At the GGA-PBE level, the (11-20) face of rhombohedral TiWCP (R3m) (t_film = 6.3 Å) shows a work function Φ of 3.98 eV.

At the GGA-PBE level, a (100) film of MnAlGe (about 10 Å thick, with Na for the outermost Mn) shows a work function Φ of 2.22 eV.

At the GGA-PBEsol level, the (11-20) face of rhombohedral VSiC2 (R3m) (t_film = 9.3 Å) shows a work function Φ of 4.52 eV.

According to GGA-PBEsol, the (100) face of orthorhombic Ag2NiSn (Pmn2_1) (t_film = 4.6 Å) has a work function Φ of 4.42 eV.

At the GGA-PBE level, the (110) surface of L10 CoPt (P4/mmm) (3.8 Å film) shows a work function Φ of 4.99 eV.

According to GGA-PBE, the (11-20) surface of CoCuSi4 (R-3m) (3.8 Å film) has a work function Φ of 4.39 eV.

According to r²SCAN, the (100) face of orthorhombic TaNiSi2 (Pmn2_1) (t_film = 6.1 Å) has a work function Φ of 4.50 eV.

According to GGA-PBE, a film with its surfaces parallel to the (001) planes of InP (thickness of about 14 Å, with substitution of the outermost In by Al) has a work function Φ of 4.94 eV.

At the GGA-PBE level, a sheet of Ti2STe2Se shows a work function Φ of 4.84 eV.

According to GGA-PBEsol, the (010) surface of ZrTiC2 (Pmmn) (9.0 Å film) has a work function Φ of 4.19 eV.

At the vdW-DF2 level, the (111) face of L12 PdAu3 (t_film = 7.1 Å) shows a work function Φ of 5.41 eV.

At the GGA-PBEsol level, the (001) face of rock-salt VC (Fm-3m) (t_film = 8.3 Å) shows a work function Φ of 4.29 eV. Experiment gives VC (Fm-3m) a work function of 3.85 eV (298 K).

According to GGA-PBE, the (11-20) surface of CoNiAsSb (P3m1) (7.4 Å film) has a work function Φ of 4.67 eV.

According to GGA-PBEsol, the (010) face of orthorhombic Ni2SiGe (Pmc2_1) (t_film = 17.0 Å) has a work function Φ of 4.42 eV.

According to GGA-PBEsol, the (110) face of tetragonal RuFe2Ni (P4/mmm) (t_film = 6.3 Å) has a work function Φ of 5.07 eV.

According to PBE+D3(BJ), a free-standing 2D crystal of tetragonal Sr2CuO2I2 (I4/mmm) (2 layers thick) has a work function Φ of 5.98 eV.